- rutile SnO2 (P4_2/mnm), Nb_{Sn}-In_{Sn} associate, charge +1, spin 1/2, about Cs symmetry, nucleus: Sn with 6 O at 2.05 to 2.08 Å, 4.77 Å from the atom with the most spin, mean of 2 alike: DFT-HSE06 (remark: the isotropic part lacks core polarization) tin-119 hyperfine tensor eigenvalue with the smallest absolute value 15.3 MHz, ¹¹⁹Sn hyperfine A-tensor eigenvalue with the second-largest absolute value 17.9 MHz, principal ¹¹⁹Sn hyperfine coupling constant of largest magnitude 18.0 MHz